Calculated properties

BiInGeO5 (C2/c) by r2SCAN shifted to the HSE06 gap + SOC -> direct-transition absorption onset at α = 1 × 10⁴ cm⁻¹ 3.75 eV, calculated absorption onset relative to the band gap 0.14 eV, direct-transition absorption onset at α = 10 × 10⁴ cm⁻¹ 4.01 eV, absorption coefficient at 589 nm from direct transitions 0.00 per μm, photovoltaic efficiency limit of a 0.5 μm film from direct optical transitions 0.5 %